First-principles data

DFT (LDA) gives B11 TiAg [P4/nmm] (remark: doubtful) a mean Fermi velocity of 2.518 10⁵ m/s.

r²SCAN+rVV10 gives TiTaRu2 [#225] a mean Fermi velocity of 3.483 10⁵ m/s.

SCAN gives L12 LuGa3 a mean Fermi velocity of 8.461 10⁵ m/s.

SCAN predicts that BaSi (barium monosilicide) [#63] (remark: doubtful) has a mean Fermi velocity of 2.768 10⁵ m/s.

DFT-PBE predicts that L12 Au3Ni [#221] has a mean Fermi velocity of 4.791 10⁵ m/s.

DFT-PBE gives CeCuBi [#216] a mean Fermi velocity of 0.929 10⁵ m/s and a largest spin moment on one atom of 0.685 μB.

DFT-PBE predicts that AuAlSn2 [#164] (remark: doubtful) has a mean Fermi velocity of 7.561 10⁵ m/s.

DFT-PBEsol gives L12 Pd3Fe a mean Fermi velocity of 2.936 10⁵ m/s, a spin polarisation near the Fermi level of -47.71 % and a largest spin moment on one atom of 3.248 μB. As measured, Pd3Fe (Pm-3m) has an ordered moment of 2.7 μB (Cu3Au type, for Fe).

DFT-PBE predicts that NbVP2 [#44] has a mean Fermi velocity of 2.467 10⁵ m/s, a shear modulus (Hill average) of 108.6 GPa, a Young's modulus (Hill average) of 271.6 GPa, a Poisson's ratio (Hill average) of 0.250, a longitudinal speed of sound in a polycrystal of 7.489 km/s and a transverse speed of sound in a polycrystal of 4.322 km/s.

DFT-r2SCAN predicts that ordered Ta0.5Nb0.5P [#187] has a mean Fermi velocity of 4.078 10⁵ m/s.

r²SCAN+rVV10 gives NiCu [#12] a mean Fermi velocity of 2.510 10⁵ m/s.

DFT-PBEsol predicts that L12 Pt3Zn [#221] (remark: doubtful) has a mean Fermi velocity of 4.105 10⁵ m/s.